DFT results

[RPBE] TbNi2Ge2 (space group I4/mmm), (103) facet: O adsorption energy (RPBE) = -0.80 eV, C adsorption energy (RPBE) = 2.69 eV, RPBE adsorption energy difference E_ads(C) − E_ads(O) = 3.49 eV
[RPBE] NaNi6In13 (space group I-4m2): O adsorption energy (RPBE) = 0.32 eV, CO adsorption energy (RPBE) = -1.33 eV, ΔE_O* − ΔE_CO* from RPBE = 1.65 eV
[RPBE] Pd2Cu10AgAu11 (space group P4mm), (001) facet, slab: large: O adsorption energy (RPBE) = 2.68 eV, OOH adsorption energy (RPBE) = 4.33 eV, ΔE_O* − ΔE_OOH* from RPBE = -1.64 eV
[RPBE] La5Au2Bi3Sb2 (space group P-3m1), (01-14) facet: O adsorption energy (RPBE) = -1.63 eV, CO adsorption energy (RPBE) = -0.64 eV, ΔE_O* − ΔE_CO* from RPBE = -0.99 eV